{"compound": "slab model of the orthorhombic Pca21 Hf0.5Zr0.5O2 (110) surface (free-standing, 8 cation layers)", "system": "polar c axis, alternating Hf/Zr planes, 3 × (O → NH) per 37 Å² surface cell on each side", "method": "one-shot HSE06 on r²SCAN+rVV10 orbitals and geometries", "remark": "not checked against measurements; sensitive to the arrangement of H; the k-mesh can miss a band edge", "electron affinity measured from the bulk EC to the mean of the two surface vacuum levels [eV]": 1.09}
{"compound": "isolated HfO2(110) slab of 5 cation layers cleaved from the bulk polar orthorhombic Pmn21 phase", "system": "1 adsorbed HF per face per 47 Å² surface unit cell, indices based on a 3.4 × 5.1 × 3.8 Å unit cell", "method": "one-shot HSE06 on r²SCAN+rVV10 orbitals and geometries", "remark": "not checked against measurements; sensitive to the arrangement of H; the k-mesh can miss a band edge", "electron affinity measured from the bulk EC to the mean of the two surface vacuum levels [eV]": 2.93}
{"compound": "slab model of the orthorhombic Pca21 ZrO2 (110) surface (free-standing, 8 cation layers)", "system": "polar axis ∥ c, double-sided H2O adsorption at 4 per 37 Å² per face", "method": "one-shot HSE06 on r²SCAN+rVV10 orbitals and geometries", "remark": "not checked against measurements; some molecules are loosely bound and turn easily; sensitive to the arrangement of H; the k-mesh can miss a band edge", "electron affinity measured from the bulk EC to the mean of the two surface vacuum levels [eV]": 1.94}